Calculated properties

Crystal; Space group; Case; Functional; Result
Hf4SeS; P-6m2; neutral sulfur vacancy, supercell size: 24 atoms; PBEsol; D(E) averaged from about 0.4 eV below to about 0.4 eV above EF 0.502 states/eV per atom
HfZrCrMn3; R3m; -; PBEsol; "D(E) averaged from about 0.4 eV below to about 0.4 eV above EF 1.034 states/eV per atom; spin polarization near the Fermi level 19.45 %; largest single-site spin moment (m_max) 0.921 Bohr magnetons; mixing enthalpy with respect to R-3m Zr2CrMn3 and R-3m Hf2CrMn3 0.900 meV atom⁻¹"
TaNb2C2; R-3m; molybdenum on the niobium site, on 1 of 14 sublattice sites; PBEsol; D(E) averaged from about 0.4 eV below to about 0.4 eV above EF 0.423 states/eV per atom
Zr5In; P-62m; cadmium on the indium site, on 1 of 6 sublattice sites; PBEsol; D(E) averaged from about 0.4 eV below to about 0.4 eV above EF 1.031 states/eV per atom
Hf3TiMo2C4N2; C2; -; PBEsol; "D(E) averaged from about 0.4 eV below to about 0.4 eV above EF 0.358 states/eV per atom; frequency of the highest optical mode at Γ in the computed cell 682.6 cm^-1"
LaIrRhSnP; P4/nmm; neutral lanthanum vacancy, supercell size: 30 atoms; vdW-DF-cx; D(E) averaged from about 0.4 eV below to about 0.4 eV above EF 0.520 states/eV per atom
ScZn2; P63/mmc; -; HSE03; D(E) averaged from about 0.4 eV below to about 0.4 eV above EF 0.645 states/eV per atom
Ta2PdSe6; C2/m; neutral Ta-on-Pd antisite, 45-atom cell; r2SCAN; D(E) averaged from about 0.4 eV below to about 0.4 eV above EF 0.230 states/eV per atom
bismuth monophosphide (BiP); P2/m; neutral bismuth vacancy, supercell size: 32 atoms; HSEsol; D(E) averaged from about 0.4 eV below to about 0.4 eV above EF 0.233 states/eV per atom
Sc2ZrGa2; P4/mbm; tin on the gallium site, on 1 of 12 sublattice sites; LDA; D(E) averaged from about 0.4 eV below to about 0.4 eV above EF 1.142 states/eV per atom
Rb5Hg19; I4/m; neutral rubidium vacancy (16-fold site), supercell size: 24 atoms; PBEsol; D(E) averaged from about 0.4 eV below to about 0.4 eV above EF 0.345 states/eV per atom
Mn4Co8GaSi3; R-3m; -; r2SCAN; "D(E) averaged from about 0.4 eV below to about 0.4 eV above EF 0.384 states/eV per atom; spin polarization near the Fermi level 63.33 %; largest single-site spin moment (m_max) 3.094 Bohr magnetons"